First-principles data

At the r2SCAN with HSE06 band edges level, the Ge_B defect in LaSiBO5 (P31, #144) shows a (+/−) charge transition level above the VBM of 3.64 eV and a (+/−) charge transition level below the CBM of 3.54 eV.

According to DD-RSH-CAM, Ta on Sc's site in wolframite-type ScTaO4 (P2/c) has a photoluminescence linewidth at 300 K for recombination of a valence-band hole with the defect in charge state +1 of 0.74 eV.

According to r2SCAN with HSE06 band edges, the F_O defect in Ruddlesden–Popper Sr3Ti2O7 (4e site (0, 0, 0.31)) has a (+/0) charge transition level above the VBM of 3.44 eV and a (+/0) charge transition level below the CBM of 0.00 eV.

At the DFT (r2SCAN) level, the Pd5In3(201) surface (Pbam, #55) (Pd2In-terminated, with PdIn beneath) shows an E_vac − EF of 4.58 eV.